First-principles data

When the aqueous cleavage of the Si-O bond of C6H18O3Si3 (SMILES C[Si]1(C)O[Si](C)(C)[O:2][Si:1](C)(C)O1, between its mapped atoms) by acid hydrolysis with H3O⁺ (3 extra explicit H2O, [etchant] = 1 M, associative pathway) is calculated with ωB97M-V/SMD//B3LYP-D4 (remark: this method missed its lab check; probably too high, as the hydronium must stay beside the bond), the electronic energy of the reactant complex relative to the isolated reactants is -50.0 kJ mol⁻¹, the electronic energy of the first transition structure (Si–O formation accompanied by H transfer) measured from the reactants at infinite separation is 27.1 kJ mol⁻¹, the electronic energy of the first intermediate (adduct) relative to the separated reactants is 14.8 kJ mol⁻¹, the electronic energy of the adduct intermediate IM2 with respect to the separated reactants is 13.6 kJ mol⁻¹, the ΔE(TS2, Si–O cleavage + H transfer) vs. separated reactants is 18.1 kJ mol⁻¹ and the electronic energy ΔE of the product complex referenced to the free reactants is -34.3 kJ mol⁻¹.
We ran ωB97M-V/SMD//B3LYP-D4 on HO2⁻-induced Zr–O scission in Zr(OH)3-OZr(OH)3 (a cluster mimicking ZrO2) in aqueous medium via a pathway that preserves the reagent's O–O bond (3 added explicit waters, c(etchant) = 1 mol/L, via initial addition of the new group to the metal) (remark: this method missed its lab check; includes the metal's uptake of water; the metal may hold too few waters; forms with a further bridge, which can be much lower, were left out) and found that its electronic energy of the reactant complex relative to the isolated reactants is -155.2 kJ mol⁻¹, its first-intermediate electronic energy (after the metal binds a new group other than water, before bond cleavage) referenced to the reactants at infinite separation is -165.1 kJ mol⁻¹, its electronic energy of TS2 (H transfer) relative to the separated reactants is -154.0 kJ mol⁻¹, its electronic energy change from separated reactants to the second intermediate, in which the metal has gained a ligand other than water and the bond is still intact is -179.0 kJ mol⁻¹, its electronic energy of the third transition state relative to the separated reactants (Zr-O forms and H transfer) is -157.1 kJ/mol and its electronic energy of the third intermediate relative to the separated reactants (with the bond whole and a new group other than water on the metal) is -206.1 kJ/mol.
We ran ωB97M-V/SMD//B3LYP-D4 on peracetic acid oxidation of the Si-H bond of SiH2F-H in water (3 more waters included explicitly, 1 mol dm⁻³ etchant, oxidation proceeds stepwise) (remark: this method missed its lab check) and found that its electronic energy of the reactant complex relative to the isolated reactants is -27.9 kJ mol⁻¹, its electronic energy of the first transition structure (Si–O formation accompanied by H transfer) measured from the reactants at infinite separation is -4.7 kJ mol⁻¹, its E_elec rel. to isolated reactants (INT, adduct) is -10.4 kJ mol⁻¹, its electronic energy of the second transition state relative to the separated reactants (H-O forms, Si-H breaks, O-O breaks and H transfer) is 44.1 kJ/mol and its electronic energy ΔE of the product complex referenced to the free reactants is -486.1 kJ mol⁻¹.
We ran ωB97M-V/SMD//B3LYP-D4 on the breaking of the Si-O bond in a cluster model of SiO2, Si(OSiH3)(OH)2-OSiH3, on reaction with F⁻ in the aqueous phase (3 extra explicit H2O, [etchant] = 1 M, associative pathway) (remark: this method missed its lab check) and found that its electronic energy of the reactant complex relative to the isolated reactants is -61.5 kJ mol⁻¹, its electronic energy of TS1 (Si–F bond formation) relative to the isolated reactants is -49.0 kJ mol⁻¹, its E_elec rel. to isolated reactants (INT, adduct) is -63.4 kJ mol⁻¹, its ΔE_elec of the Si–O bond-breaking transition state TS2 vs. separated reactants is -15.6 kJ mol⁻¹ and its electronic energy ΔE of the product complex referenced to the free reactants is -46.5 kJ mol⁻¹.
We ran ωB97M-V/SMD//B3LYP-D4 on the aqueous cleavage of the Ge-N bond of Ge(OH)3-NHGeH3 (a cluster model of germanium oxynitride) by HF with H3O⁺ (3 further explicit waters, etchant at 1 mol/L, its parts already together, associative path) (remark: this method missed its lab check) and found that its electronic energy of the reactant complex relative to the isolated reactants is -96.4 kJ mol⁻¹, its electronic energy of the first transition structure (Ge–F formation accompanied by H transfer) measured from the reactants at infinite separation is -87.8 kJ mol⁻¹, its E_elec rel. to isolated reactants (INT, adduct) is -135.5 kJ mol⁻¹, its ΔE_elec of the Ge–N bond-breaking transition state TS2 vs. separated reactants is -73.0 kJ mol⁻¹ and its electronic energy ΔE of the product complex referenced to the free reactants is -145.9 kJ mol⁻¹.
We ran ωB97M-V/SMD//B3LYP-D4 on the cleavage of the germanium–hydrogen bond by aqueous F⁻ in germanium modeled as a GeH(GeH3)2–H cluster (no further explicit waters, etchant at 1 mol/L, direct path with no adduct) (remark: this method missed its lab check; with so few waters the separated reactants lie too high, so the etchant seems too reactive) and found that its electronic energy of the reactant complex relative to the isolated reactants is -3.5 kJ mol⁻¹ and its electronic energy ΔE of the product complex referenced to the free reactants is 97.5 kJ mol⁻¹.
When the Sn-O bond-breaking reaction in aqueous etching of Sn silicate by the F⁻ ion (cluster model Sn(OH)3-OSi(OH)3) (3 added explicit waters, c(etchant) = 1 mol/L, via initial addition of the new group to the metal) is calculated with ωB97M-V/SMD//B3LYP-D4 (remark: this method missed its lab check; includes the metal's uptake of water; the metal may hold too few waters; forms with a further bridge, which can be much lower, were left out), the electronic energy of the reactant complex relative to the isolated reactants is -118.9 kJ mol⁻¹, the electronic energy of TS1 (Sn–F bond formation) relative to the isolated reactants is -101.5 kJ mol⁻¹, the first-intermediate electronic energy (after the metal binds a new group other than water, before bond cleavage) referenced to the reactants at infinite separation is -157.3 kJ mol⁻¹, the electronic energy of TS2 (2 H transfers) relative to the separated reactants is -119.3 kJ mol⁻¹, the electronic energy change from separated reactants to the second intermediate, in which the metal has gained a ligand other than water and the bond is still intact is -135.0 kJ mol⁻¹ and the ΔE(TS3, Sn–O cleavage) relative to isolated reactants is -121.7 kJ mol⁻¹.
We ran ωB97M-V/SMD//B3LYP-D4 on TaO(OH)2–OTaO(OH)2 + H3O⁺(aq) (Ta–O acid hydrolysis, Ta2O5 cluster model) (no further explicit waters, etchant at 1 mol/L, hydrolysis) (remark: this method missed its lab check; includes the metal's uptake of water; the metal may hold too few waters; with so few waters the separated reactants lie too high, so the etchant seems too reactive; forms with a further bridge, which can be much lower, were left out) and found that its electronic energy of the reactant complex relative to the isolated reactants is -108.3 kJ mol⁻¹, its electronic energy change from isolated reactants to the transition state for tantalum–oxygen bond cleavage is -46.3 kJ mol⁻¹ and its electronic energy ΔE of the product complex referenced to the free reactants is -56.8 kJ mol⁻¹.
When Ga-P bond oxidation in an aqueous medium with HO2⁻ as the oxidant (GaP represented by a Ga(OH)2(H2O)-PH2 cluster) (3 more waters included explicitly, 1 mol dm⁻³ etchant, oxidation proceeds stepwise) is calculated with ωB97M-V/SMD//B3LYP-D4 (remark: this method missed its lab check; includes the metal's uptake of water; the metal may hold too few waters), the electronic energy of the reactant complex relative to the isolated reactants is -120.8 kJ mol⁻¹, the electronic energy of the first intermediate relative to the separated reactants (with the bond whole and no new group other than water on the metal after the oxidant has split) is -361.6 kJ/mol, the electronic energy of TS2 (2 H transfers) relative to the separated reactants is -357.9 kJ mol⁻¹, the electronic energy of the second intermediate relative to the separated reactants (with the bond whole and no new group other than water on the metal after the oxidant has split) is -452.4 kJ/mol, the electronic energy of the third transition state relative to the separated reactants (Ga-O forms, Ga-P breaks and 2 H transfers) is -375.8 kJ/mol and the electronic energy ΔE of the product complex referenced to the free reactants is -464.8 kJ mol⁻¹.
We ran ωB97M-V/SMD//B3LYP-D4 on the aqueous cleavage of the Hf-O bond of Hf(OH)3-OHf(OH)3 (a cluster model of HfO2) by OH⁻ (2 further explicit waters, etchant at 1 mol/L, hydrolysis) (remark: this method missed its lab check; includes the metal's uptake of water; the metal may hold too few waters; forms with a further bridge, which can be much lower, were left out) and found that its electronic energy of the reactant complex relative to the isolated reactants is -199.3 kJ mol⁻¹, its electronic energy change from isolated reactants to the transition state for hafnium–oxygen bond cleavage is -149.7 kJ mol⁻¹ and its electronic energy ΔE of the product complex referenced to the free reactants is -149.4 kJ mol⁻¹.
When the aqueous cleavage of the Si-Cl bond of SiCl(OH)2-Cl by HF2⁻ (3 further explicit waters, etchant at 1 mol/L, associative path) is calculated with ωB97M-V/SMD//B3LYP-D4 (remark: this method missed its lab check), the electronic energy of the reactant complex relative to the isolated reactants is -59.8 kJ mol⁻¹, the electronic energy of TS1 (Si–F bond formation) relative to the isolated reactants is -34.4 kJ mol⁻¹, the E_elec rel. to isolated reactants (INT, adduct) is -84.6 kJ mol⁻¹, the ΔE_elec of the Si–Cl bond-breaking transition state TS2 vs. separated reactants is -78.9 kJ mol⁻¹ and the electronic energy ΔE of the product complex referenced to the free reactants is -152.0 kJ mol⁻¹.
When the cleavage of the Si–O bond by aqueous HF2⁻ in the Si(OH)3-OSi(OH)F2 cluster model of SiO2 (3 extra explicit H2O, [etchant] = 1 M, associative pathway) is calculated with ωB97M-V/SMD//B3LYP-D4 (remark: this method missed its lab check), the electronic energy of the reactant complex relative to the isolated reactants is -70.7 kJ mol⁻¹, the electronic energy of TS1 (Si–F bond formation) relative to the isolated reactants is -51.8 kJ mol⁻¹, the E_elec rel. to isolated reactants (INT, adduct) is -73.4 kJ mol⁻¹, the ΔE(TS2, Si–O cleavage + H transfer) vs. separated reactants is -45.1 kJ mol⁻¹ and the electronic energy ΔE of the product complex referenced to the free reactants is -91.7 kJ mol⁻¹.
We ran ωB97M-V/SMD//B3LYP-D4 on Si(OH)3–OSiH3 + H3O⁺(aq) (Si–O acid hydrolysis, SiO2 cluster model) (1 further explicit water, etchant at 1 mol/L, associative path) (remark: this method missed its lab check; with so few waters the separated reactants lie too high, so the etchant seems too reactive) and found that its electronic energy of the reactant complex relative to the isolated reactants is -32.5 kJ mol⁻¹, its electronic energy of the first transition structure (Si–O formation accompanied by H transfer) measured from the reactants at infinite separation is 16.6 kJ mol⁻¹, its E_elec rel. to isolated reactants (INT, adduct) is 12.0 kJ mol⁻¹, its ΔE(TS2, Si–O cleavage + H transfer) vs. separated reactants is 22.7 kJ mol⁻¹ and its electronic energy ΔE of the product complex referenced to the free reactants is -10.1 kJ mol⁻¹.
We ran ωB97M-V/SMD//B3LYP-D4 on the aqueous cleavage of the P-O bond of PO(OH)2-OPO(OH)2 (a cluster model of phosphosilicate glass) by HF with H3O⁺ (microsolvated by 3 additional H2O, c(preassociated etchant) = 1 mol/L, associative path) (remark: this method missed its lab check) and found that its electronic energy of the reactant complex relative to the isolated reactants is -89.5 kJ mol⁻¹, its ΔE_el(separated reactants → TS1, P–F formation + 3 H transfers) is -8.4 kJ mol⁻¹, its electronic energy of the first intermediate (adduct) relative to the separated reactants is -33.9 kJ mol⁻¹, its electronic energy of TS2 (H transfer) relative to the separated reactants is -37.1 kJ mol⁻¹, its electronic energy of the adduct intermediate IM2 with respect to the separated reactants is -65.3 kJ mol⁻¹ and its electronic energy of TS3 (P–O bond cleavage and H transfer) relative to separated reactants is -50.8 kJ mol⁻¹.
We ran ωB97M-V/SMD//B3LYP-D4 on the aqueous cleavage of the Si-O bond of Si(OH)2F-OSiH3 (a cluster model of SiO2) by H3PO4 (3 further explicit waters, etchant at 1 mol/L, associative path) (remark: this method missed its lab check) and found that its electronic energy of the reactant complex relative to the isolated reactants is -57.8 kJ mol⁻¹, its electronic energy of TS1 (Si–O bond formation) relative to the isolated reactants is -35.5 kJ mol⁻¹, its E_elec rel. to isolated reactants (INT, adduct) is -39.7 kJ mol⁻¹, its ΔE(TS2, Si–O cleavage + H transfer) vs. separated reactants is -3.0 kJ mol⁻¹ and its electronic energy ΔE of the product complex referenced to the free reactants is -43.5 kJ mol⁻¹.
When Si-Si scission by HF(aq) (Si model cluster: Si(SiH3)2F-SiH3) (3 extra explicit H2O, [etchant] = 1 M, associative pathway) is calculated with ωB97M-V/SMD//B3LYP-D4 (remark: this method missed its lab check), the electronic energy of the reactant complex relative to the isolated reactants is -28.6 kJ mol⁻¹, the electronic energy of the first transition structure (Si–F formation accompanied by H transfer) measured from the reactants at infinite separation is -22.3 kJ mol⁻¹, the E_elec rel. to isolated reactants (INT, adduct) is -22.1 kJ mol⁻¹ and the electronic energy ΔE of the product complex referenced to the free reactants is -120.7 kJ mol⁻¹.
When the aqueous cleavage of the Sn-O bond of Sn(OH)3-OZn(OH)(H2O)2 (a cluster model of an oxide of In, Ga, Zn or Sn, such as IGZO or ITO) by HF with H3O⁺ (3 further explicit waters, etchant at 1 mol/L, its parts already together, a path on which the metal first binds the new group) is calculated with ωB97M-V/SMD//B3LYP-D4 (remark: this method missed its lab check; includes the metal's uptake of water; the metal may hold too few waters; forms with a further bridge, which can be much lower, were left out), the electronic energy of the reactant complex relative to the isolated reactants is -211.1 kJ mol⁻¹, the electronic energy of TS1 (Sn–F bond formation) relative to the isolated reactants is -205.0 kJ mol⁻¹, the first-intermediate electronic energy (after the metal binds a new group other than water, before bond cleavage) referenced to the reactants at infinite separation is -265.8 kJ mol⁻¹, the electronic energy of TS2 (2 H transfers) relative to the separated reactants is -221.0 kJ mol⁻¹, the electronic energy change from separated reactants to the second intermediate, in which the metal has gained a ligand other than water and the bond is still intact is -233.8 kJ mol⁻¹ and the ΔE(TS3, Sn–O cleavage) relative to isolated reactants is -226.2 kJ mol⁻¹.
When the breaking of the Si-O bond in a cluster model of SiO2, Si(OH)2F-OSiH3, on reaction with F⁻ in the aqueous phase (3 extra explicit H2O, [etchant] = 1 M, associative pathway) is calculated with ωB97M-V/SMD//B3LYP-D4 (remark: this method missed its lab check), the electronic energy of the reactant complex relative to the isolated reactants is -65.7 kJ mol⁻¹, the electronic energy of TS1 (Si–F bond formation) relative to the isolated reactants is -56.4 kJ mol⁻¹, the E_elec rel. to isolated reactants (INT, adduct) is -83.2 kJ mol⁻¹, the ΔE_elec of the Si–O bond-breaking transition state TS2 vs. separated reactants is -18.4 kJ mol⁻¹ and the electronic energy ΔE of the product complex referenced to the free reactants is -73.1 kJ mol⁻¹.
When the aqueous cleavage of the Si-O bond of Si(OH)3-OPO(OH)2 (a cluster model of phosphosilicate glass) by HF (3 further explicit waters, etchant at 1 mol/L, associative path) is calculated with ωB97M-V/SMD//B3LYP-D4 (remark: this method missed its lab check), the electronic energy of the reactant complex relative to the isolated reactants is -65.7 kJ mol⁻¹, the electronic energy of the first transition structure (Si–F formation accompanied by H transfer) measured from the reactants at infinite separation is -40.7 kJ mol⁻¹, the E_elec rel. to isolated reactants (INT, adduct) is -85.3 kJ mol⁻¹, the ΔE_elec of the Si–O bond-breaking transition state TS2 vs. separated reactants is -71.1 kJ mol⁻¹ and the electronic energy ΔE of the product complex referenced to the free reactants is -97.6 kJ mol⁻¹.
When Si(SiH3)3-F + OH⁻ (Si-F cleavage in water, cluster model of halogen-etched Si) (4 extra explicit H2O, [etchant] = 1 M, associative pathway) is calculated with ωB97M-V/SMD//B3LYP-D4 (remark: this method missed its lab check), the electronic energy of the reactant complex relative to the isolated reactants is -41.6 kJ mol⁻¹, the electronic energy of the first transition structure (Si–O formation accompanied by H transfer) measured from the reactants at infinite separation is -41.3 kJ mol⁻¹, the E_elec rel. to isolated reactants (INT, adduct) is -93.5 kJ mol⁻¹, the ΔE_elec of the Si–F bond-breaking transition state TS2 vs. separated reactants is -72.7 kJ mol⁻¹ and the electronic energy ΔE of the product complex referenced to the free reactants is -97.3 kJ mol⁻¹.
We ran ωB97M-V/SMD//B3LYP-D4 on Si-Si scission by H2F3⁻(aq) (Si model cluster: Si(SiH3)(OH)2-SiH3) (3 extra explicit H2O, [etchant] = 1 M, associative pathway) (remark: this method missed its lab check) and found that its electronic energy of the reactant complex relative to the isolated reactants is -54.4 kJ mol⁻¹, its ΔE_el(separated reactants → TS1, Si–F formation + 3 H transfers) is -24.1 kJ mol⁻¹, its E_elec rel. to isolated reactants (INT, adduct) is -36.8 kJ mol⁻¹, its electronic energy of the second transition state relative to the separated reactants (Si-Si breaks and 4 H transfers) is -11.5 kJ/mol and its electronic energy ΔE of the product complex referenced to the free reactants is -176.6 kJ mol⁻¹.
We ran ωB97M-V/SMD//B3LYP-D4 on the aqueous cleavage of the Si-O bond of Si(OH)F2-OSiH3 (a cluster model of SiO2) by HF (3 further explicit waters, etchant at 1 mol/L, associative path) (remark: this method missed its lab check) and found that its electronic energy of the reactant complex relative to the isolated reactants is -32.5 kJ mol⁻¹, its ΔE_el(separated reactants → TS1, Si–F formation + 2 H transfers) is -20.7 kJ mol⁻¹, its electronic energy of the first intermediate (adduct) relative to the separated reactants is -53.1 kJ mol⁻¹, its electronic energy of TS2 (H transfer) relative to the separated reactants is -29.7 kJ mol⁻¹, its electronic energy of the adduct intermediate IM2 with respect to the separated reactants is -34.1 kJ mol⁻¹ and its ΔE(TS3, Si–O cleavage) relative to isolated reactants is -25.7 kJ mol⁻¹.
We ran ωB97M-V/SMD//B3LYP-D4 on the aqueous cleavage of the Si-Si bond of Si(SiH3)3-SiH3 (a cluster model of silicon) by water (3 further explicit waters, in pure water, direct path with no adduct) (remark: this method missed its lab check) and found that its electronic energy of the reactant complex relative to the isolated reactants is -18.9 kJ mol⁻¹, its electronic energy of the first transition state relative to the separated reactants (Si-O forms, Si-Si breaks and H transfer) is 116.1 kJ/mol, its E_el(INT, bond broken, new group on the center) − E_el(separated reactants) is 105.6 kJ mol⁻¹, its electronic energy of TS2 (2 H transfers) relative to the separated reactants is 111.5 kJ mol⁻¹ and its electronic energy ΔE of the product complex referenced to the free reactants is -53.9 kJ mol⁻¹.
When the aqueous cleavage of the Ge-Si bond of GeH3-SiH3 (a cluster model of SiGe) by HF2⁻ (3 further explicit waters, etchant at 1 mol/L, direct path with no adduct) is calculated with ωB97M-V/SMD//B3LYP-D4 (remark: this method missed its lab check), the electronic energy of the reactant complex relative to the isolated reactants is -17.7 kJ mol⁻¹, the electronic energy of the transition state relative to the separated reactants (Ge-F forms, Ge-Si breaks and H transfer) is 118.7 kJ/mol and the electronic energy ΔE of the product complex referenced to the free reactants is -37.8 kJ mol⁻¹.
When the SiH2(GeH3)-GeH3 + H2O2 reaction in water (Si–Ge bond oxidation, cluster model of SiGe) (3 more waters included explicitly, 1 mol dm⁻³ etchant, oxidation proceeds stepwise) is calculated with ωB97M-V/SMD//B3LYP-D4 (remark: this method missed its lab check), the electronic energy of the reactant complex relative to the isolated reactants is -23.7 kJ mol⁻¹, the ΔE_el(separated reactants → TS1, Si–O formation + 2 H transfers) is 56.3 kJ mol⁻¹, the E_elec rel. to isolated reactants (INT, adduct) is 56.0 kJ mol⁻¹, the electronic energy of the second transition state relative to the separated reactants (Ge-O forms, Si-Ge breaks, O-O breaks and H transfer) is 79.5 kJ/mol and the electronic energy ΔE of the product complex referenced to the free reactants is -454.3 kJ mol⁻¹.
We ran ωB97M-V/SMD//B3LYP-D4 on Si–Si oxidation by HO2⁻(aq) in silicon modeled as the SiH(SiH3)F-SiH3 cluster (3 more waters included explicitly, 1 mol dm⁻³ etchant, oxidation proceeds stepwise) (remark: this method missed its lab check) and found that its electronic energy of the reactant complex relative to the isolated reactants is -37.1 kJ mol⁻¹, its electronic energy of the first intermediate (adduct) relative to the separated reactants is -50.6 kJ mol⁻¹, its electronic energy of the second transition state relative to the separated reactants (Si-O forms and Si-O breaks) is -47.6 kJ/mol, its electronic energy of the second intermediate relative to the separated reactants (with the bond whole) is -63.0 kJ/mol, its electronic energy of the third transition state relative to the separated reactants (Si-O forms and Si-O breaks) is -44.4 kJ/mol and its electronic energy of the adduct (third intermediate) referenced to the infinitely separated reactants is -95.1 kJ mol⁻¹.
When the breaking of the Ge-O bond in a cluster model of SiGe oxide, Ge(OH)2F-OSiH3, on reaction with H3PO4 in the aqueous phase (3 extra explicit H2O, [etchant] = 1 M, associative pathway) is calculated with ωB97M-V/SMD//B3LYP-D4 (remark: this method missed its lab check), the electronic energy of the reactant complex relative to the isolated reactants is -55.8 kJ mol⁻¹, the electronic energy of TS1 (Ge–O bond formation) relative to the isolated reactants is -44.2 kJ mol⁻¹, the electronic energy of the first intermediate (adduct) relative to the separated reactants is -75.2 kJ mol⁻¹, the electronic energy of TS2 (H transfer) relative to the separated reactants is -52.9 kJ mol⁻¹, the electronic energy of the adduct intermediate IM2 with respect to the separated reactants is -56.8 kJ mol⁻¹ and the ΔE(TS3, Ge–O cleavage) relative to isolated reactants is -25.9 kJ mol⁻¹.
When the aqueous cleavage of the Hf-O bond of Hf(OH)3-OY(OH)2(H2O) (a cluster model of doped or mixed HfO2) by HCl (3 further explicit waters, etchant at 1 mol/L, its parts already together, a path on which the metal first binds the new group) is calculated with ωB97M-V/SMD//B3LYP-D4 (remark: this method missed its lab check; includes the metal's uptake of water; the metal may hold too few waters; forms with a further bridge, which can be much lower, were left out), the electronic energy of the reactant complex relative to the isolated reactants is -226.7 kJ mol⁻¹, the electronic energy of TS1 (Hf–Cl bond formation) relative to the isolated reactants is -216.2 kJ mol⁻¹, the ΔE_elec (separated reactants → INT, bond intact, new metal-bound group other than H2O) is -235.0 kJ mol⁻¹, the ΔE_elec of the Hf–O bond-breaking transition state TS2 vs. separated reactants is -160.9 kJ mol⁻¹ and the electronic energy ΔE of the product complex referenced to the free reactants is -166.0 kJ mol⁻¹.
When the cleavage of the Zr–O bond by aqueous HF2⁻ in the Zr(OH)2F-OZr(OH)3 cluster model of ZrO2 (3 added explicit waters, c(etchant) = 1 mol/L, via initial addition of the new group to the metal) is calculated with ωB97M-V/SMD//B3LYP-D4 (remark: this method missed its lab check; includes the metal's uptake of water; the metal may hold too few waters; forms with a further bridge, which can be much lower, were left out), the electronic energy of the reactant complex relative to the isolated reactants is -150.5 kJ mol⁻¹, the electronic energy of TS1 (Zr–F bond formation) relative to the isolated reactants is -137.1 kJ mol⁻¹, the first-intermediate electronic energy (after the metal binds a new group other than water, before bond cleavage) referenced to the reactants at infinite separation is -218.1 kJ mol⁻¹, the electronic energy of TS2 (Zr–F bond formation) relative to separated reactants is -176.8 kJ mol⁻¹, the electronic energy change from separated reactants to the second intermediate, in which the metal has gained a ligand other than water and the bond is still intact is -245.0 kJ mol⁻¹ and the ΔE(TS3, Zr–O cleavage) relative to isolated reactants is -188.0 kJ mol⁻¹.
When the breaking of the Si-O bond in a cluster model of SiO2, Si(OH)F2-OSiH3, on reaction with F⁻ in the aqueous phase (1 further explicit water, etchant at 1 mol/L, associative path) is calculated with ωB97M-V/SMD//B3LYP-D4 (remark: this method missed its lab check; with so few waters the separated reactants lie too high, so the etchant seems too reactive), the electronic energy of the reactant complex relative to the isolated reactants is -58.4 kJ mol⁻¹, the electronic energy of TS1 (Si–F bond formation) relative to the isolated reactants is -58.8 kJ mol⁻¹, the E_elec rel. to isolated reactants (INT, adduct) is -108.3 kJ mol⁻¹, the ΔE(TS2, Si–O cleavage + H transfer) vs. separated reactants is -17.6 kJ mol⁻¹ and the electronic energy ΔE of the product complex referenced to the free reactants is -102.9 kJ mol⁻¹.
When the aqueous cleavage of the Si-O bond of SiF3-OSi(OH)3 (a cluster model of SiO2) by water (helped by HF) (3 further explicit waters, etchant at 1 mol/L, associative path) is calculated with ωB97M-V/SMD//B3LYP-D4 (remark: this method missed its lab check), the electronic energy of the reactant complex relative to the isolated reactants is -45.6 kJ mol⁻¹, the electronic energy of the first transition structure (Si–O formation accompanied by H transfer) measured from the reactants at infinite separation is -46.9 kJ mol⁻¹, the electronic energy of the first intermediate (adduct) relative to the separated reactants is -59.8 kJ mol⁻¹, the electronic energy of TS2 (2 H transfers) relative to the separated reactants is -45.0 kJ mol⁻¹, the electronic energy of the adduct intermediate IM2 with respect to the separated reactants is -60.4 kJ mol⁻¹ and the ΔE(TS3, H transfer) relative to isolated reactants is -36.2 kJ mol⁻¹.
We ran ωB97M-V/SMD//B3LYP-D4 on the aqueous cleavage of the Si-N bond of Si(OSiH3)(NH2)2-NHSiH3 (a cluster model of silicon oxynitride) by HF (3 further explicit waters, etchant at 1 mol/L, associative path) (remark: this method missed its lab check) and found that its electronic energy of the reactant complex relative to the isolated reactants is -55.8 kJ mol⁻¹, its electronic energy of TS1 (Si–F bond formation) relative to the isolated reactants is -44.5 kJ mol⁻¹, its electronic energy of the first intermediate (adduct) relative to the separated reactants is -122.0 kJ mol⁻¹, its electronic energy of the second transition state relative to the separated reactants (Si-O forms and 2 H transfers) is -43.0 kJ/mol, its electronic energy of the adduct intermediate IM2 with respect to the separated reactants is -152.1 kJ mol⁻¹ and its ΔE(TS3, H transfer) relative to isolated reactants is -109.6 kJ mol⁻¹.